Calculated properties

ωB97M-V//ωB97X-D3(BJ) gives the gas-phase protolysis SiH3N(CH3)2 + (CH3)2NNH2 → SiH3NHN(CH3)2 + HN(CH3)2 (remark: this method missed its lab check on activation energies) an activation enthalpy at 298 K relative to the separated reactants on the singlet surface of 91.7 kJ/mol.

PBE0-D3(BJ)//ωB97X-D3(BJ) predicts that VOCl₃ + SiF₂ → VO(SiClF₂)Cl₂ (insertion, gas phase) (remark: the same calculation in ωB97M-V missed its lab check on activation energies) has an activation enthalpy at 298 K relative to the separated reactants on the singlet surface of 0.8 kJ/mol.

PBE0-D3(BJ)//ωB97X-D3(BJ) gives the homogeneous gas reaction in which PtCl₂(CO) oxidatively adds HF to afford PtHCl₂F(CO) (remark: the same calculation in ωB97M-V missed its lab check on activation energies) an activation enthalpy at 298 K relative to the separated reactants on the singlet surface of 110.1 kJ/mol.

PBE0-D3(BJ)//ωB97X-D3(BJ) gives the ligand-exchange reaction Co(tmeda)Cl₂(g) + SiH₂Cl₂(g) → CoH(tmeda)Cl(g) + SiHCl₃(g) (tmeda: tetramethylethylenediamine) (remark: not checked against measurements; the saddle lies below the separated products) a H(TS) − H(separated reactants) at 298 K on the quartet path of 56.9 kJ/mol.

ωB97M-V//ωB97X-D3(BJ) gives the gas-phase protolysis Ta(CH3)3Cl2 + CH3CH2OH → Ta(CH3CH2O)(CH3)3Cl + HCl (remark: this method missed its lab check on activation energies) an activation enthalpy at 298 K relative to the separated reactants on the singlet surface of 12.7 kJ/mol.

ωB97M-V//ωB97X-D3(BJ) predicts that SiH(CH₃)₃ + CH₃SH → Si(CH₃)₃(SCH₃) + H₂ (gas-phase protonolysis) (remark: this method missed its lab check on activation energies) has an activation enthalpy at 298 K relative to the separated reactants on the singlet surface of 184.2 kJ/mol.

PW6B95-D3(BJ)//ωB97X-D3(BJ) gives MoBr₄ + N₂H₄ → Mo(NH₂NH)Br₃ + HBr (gas-phase protonolysis) (remark: the same calculation in ωB97M-V missed its lab check on activation energies; the saddle lies below the separated products) an activation enthalpy ΔH‡ at 298 K for the triplet pathway from isolated reactants of -10.7 kJ/mol.

CCSD(T)//ωB97X-D3(BJ) gives VCl₄ + N₂H₄ → V(NH₂NH)Cl₃ + HCl (gas-phase protonolysis) (remark: the same calculation in ωB97M-V missed its lab check on activation energies; its basis overbinds saddles with such heavy atoms, so the barrier is probably too low) a Δ‡H at 298 K (doublet PES, referenced to separated reactants) of -22.7 kJ/mol.

r2SCAN-D4//ωB97X-D3(BJ) gives the gas-phase protolysis Pt(CH2CHCH2)2 + CH3C(O)OH → Pt(CH2CHCH2)(CH3C(O)O) + CH3CHCH2 (remark: the same calculation in ωB97M-V missed its lab check on activation energies; part of the path wasn't followed, so the barrier may be higher) an activation enthalpy at 298 K relative to the separated reactants on the singlet surface of 27.5 kJ/mol.

PBE0-D3(BJ)//ωB97X-D3(BJ) (ωB97X-V for some structures) predicts that the silyl-transfer reaction WOF₄ + SiH₂Cl₂ → WO(SiHCl₂)F₃ + HF in the gas phase (remark: not checked against measurements) has an activation enthalpy at 298 K relative to the separated reactants on the singlet surface of 186.5 kJ/mol.

PW6B95-D3(BJ)//ωB97X-D3(BJ) predicts that the gas-phase protolysis PtF6 + (CH3)3CNH2 → Pt((CH3)3CNH)F5 + HF (remark: the same calculation in ωB97M-V missed its lab check on activation energies; strong spin-orbit coupling is left out) has an activation enthalpy ΔH‡ at 298 K for the triplet pathway from isolated reactants of -88.0 kJ/mol.

PW6B95-D3(BJ)//ωB97X-D3(BJ) predicts that the gas-phase protolysis Co(EtCp)2 + HCOOH → Co(EtCp)(HCOO) + EtCpH (EtCpH: 1-ethylcyclopentadiene) (remark: the same calculation in ωB97M-V missed its lab check on activation energies; part of the path wasn't followed, so the barrier may be higher) has a Δ‡H at 298 K (doublet PES, referenced to separated reactants) of 86.4 kJ/mol.

r2SCAN-D4//ωB97X-D3(BJ) predicts that the gas-phase oxidative addition RhCl3 + Cl2 → RhCl5 (remark: the same calculation in ωB97M-V missed its lab check on activation energies; a ground state's spin is unsure; part of the path wasn't followed, so the barrier may be higher) has an activation enthalpy ΔH‡ at 298 K for the triplet pathway from isolated reactants of -42.1 kJ/mol.

PW6B95-D3(BJ)//ωB97X-D3(BJ) predicts that the ligand redistribution TiHF₃(g) + SiH₄(g) → TiH₂F₂(g) + SiH₃F(g) (remark: not checked against measurements; the saddle lies below the separated products) has an activation enthalpy at 298 K relative to the separated reactants on the singlet surface of 81.1 kJ/mol.

r2SCAN-D4//ωB97X-D3(BJ) gives the gas-phase protolysis SiH(N(CH3)2)3 + HCOOH → Si(N(CH3)2)3(OCHO) + H2 (remark: the same calculation in ωB97M-V missed its lab check on activation energies) an activation enthalpy at 298 K relative to the separated reactants on the singlet surface of 88.1 kJ/mol.

ωB97M-V//ωB97X-D3(BJ) gives the gas-phase ligand exchange SiH(CH3)3 + GeH4 → SiH2(CH3)2 + GeH3CH3 (remark: not checked against measurements) an activation enthalpy at 298 K relative to the separated reactants on the singlet surface of 324.6 kJ/mol.

PBE0-D3(BJ)//ωB97X-D3(BJ) predicts that TaClI₄ + HCl → TaCl₂I₃ + HI (gas-phase protonolysis) (remark: the same calculation in ωB97M-V missed its lab check on activation energies) has an activation enthalpy at 298 K relative to the separated reactants on the singlet surface of 5.5 kJ/mol.

r2SCAN-D4//ωB97X-D3(BJ) predicts that SiHCl₂OCH₃ + CH₃OH → SiHCl(OCH₃)₂ + HCl (gas-phase protonolysis) (remark: the same calculation in ωB97M-V missed its lab check on activation energies; part of the path wasn't followed, so the barrier may be higher) has an activation enthalpy at 298 K relative to the separated reactants on the singlet surface of 39.7 kJ/mol.

ωB97M-V//ωB97X-D3(BJ) gives TaH₂Cl₃ + H₂ → TaH₃Cl₂ + HCl (gas-phase protonolysis) (remark: this method missed its lab check on activation energies; the saddle lies below the separated products) an activation enthalpy at 298 K relative to the separated reactants on the singlet surface of 124.7 kJ/mol.

PBE0-D3(BJ)//ωB97X-D3(BJ) gives the gas-phase abstraction reaction of GaF₃ with GeH₃ to give GaF₂ and GeH₃F (remark: the same calculation in ωB97M-V missed its lab check on activation energies; the saddle lies below the separated products) a Δ‡H at 298 K (doublet PES, referenced to separated reactants) of -23.6 kJ/mol.

PW6B95-D3(BJ)//ωB97X-D3(BJ) predicts that the gas-phase ligand exchange SiHCl3 + BBr3 → SiHBrCl2 + BBr2Cl (remark: not checked against measurements) has an activation enthalpy at 298 K relative to the separated reactants on the singlet surface of 113.8 kJ/mol.

PW6B95-D3(BJ)//ωB97X-D3(BJ) gives the gas-phase metathesis CpNi(C₃H₅) + SiCl(CH₃)₃ → CpNiCl + Si(CH₂CHCH₂)(CH₃)₃ (remark: not checked against measurements) an activation enthalpy ΔH‡ at 298 K for the triplet pathway from isolated reactants of 133.1 kJ/mol.

PW6B95-D3(BJ)//ωB97X-D3(BJ) predicts that the ligand redistribution WH₃F₃(g) + SiH₄(g) → WH₄F₂(g) + SiH₃F(g) (remark: not checked against measurements) has an activation enthalpy at 298 K relative to the separated reactants on the singlet surface of 34.3 kJ/mol.

ωB97M-V//ωB97X-D3(BJ) predicts that the gas-phase reaction of Cp2MoH2 with TiCl₄ to give Cp2Mo(H)Cl and TiHCl₃ (remark: not checked against measurements; the saddle lies below the separated products) has an activation enthalpy at 298 K relative to the separated reactants on the singlet surface of 78.4 kJ/mol.

PW6B95-D3(BJ)//ωB97X-D3(BJ) gives the gas-phase abstraction Co(EtCp)2 + CH3 → Co(cyclo[C(CHCH3)CHCHCHCH])(EtCp) + CH4 (remark: the same calculation in ωB97M-V missed its lab check on activation energies) an activation enthalpy ΔH‡ at 298 K for the triplet pathway from isolated reactants of 19.7 kJ/mol.

PW6B95-D3(BJ)//ωB97X-D3(BJ) gives the gas-phase ligand exchange Ti(N(CH3)2)3Cp + SiH2Cl2 → Ti(N(CH3)2)2CpCl + SiH2ClN(CH3)2 (remark: not checked against measurements) an activation enthalpy at 298 K relative to the separated reactants on the singlet surface of 10.4 kJ/mol.

ωB97M-V//ωB97X-D3(BJ) gives SiHCl₃ + PH₃ → PH₂SiHCl₂ + HCl (gas-phase protonolysis) (remark: this method missed its lab check on activation energies) an activation enthalpy at 298 K relative to the separated reactants on the singlet surface of 171.1 kJ/mol.

CCSD(T)//ωB97X-D3(BJ) gives BI₂CH₃ + HI → BI₃ + CH₄ (gas-phase protonolysis) (remark: the same calculation in ωB97M-V missed its lab check on activation energies; its basis overbinds saddles with such heavy atoms, so the barrier is probably too low) an activation enthalpy at 298 K relative to the separated reactants on the singlet surface of 109.5 kJ/mol.

CCSD(T)//ωB97X-D3(BJ) gives Ga(C₂H₅)₂I + HI → Ga(C₂H₅)I₂ + C₂H₆ (gas-phase protonolysis) (remark: the same calculation in ωB97M-V missed its lab check on activation energies; its basis overbinds saddles with such heavy atoms, so the barrier is probably too low) an activation enthalpy at 298 K relative to the separated reactants on the singlet surface of 25.4 kJ/mol.

CCSD(T)//ωB97X-D3(BJ) gives the gas-phase protolysis TiCl3F + HF → TiCl2F2 + HCl (remark: the same calculation in ωB97M-V missed its lab check on activation energies; its basis overbinds saddles with such heavy atoms, so the barrier is probably too low) an activation enthalpy at 298 K relative to the separated reactants on the singlet surface of 33.7 kJ/mol.

CCSD(T)//ωB97X-D3(BJ) predicts that the gas-phase protolysis AlH(CH3)2 + (CH3)3CNH2 → Al((CH3)3CNH)(CH3)2 + H2 (remark: the same calculation in ωB97M-V missed its lab check on activation energies) has an activation enthalpy at 298 K relative to the separated reactants on the singlet surface of 1.9 kJ/mol.

PW6B95-D3(BJ)//ωB97X-D3(BJ) gives the gas-phase protolysis TaCp(CO)4 + N₂H₄ → Ta(NH₂NH)(CO)₄ + CpH (remark: the same calculation in ωB97M-V missed its lab check on activation energies; the saddle lies below the separated products) an activation enthalpy at 298 K relative to the separated reactants on the singlet surface of 130.4 kJ/mol.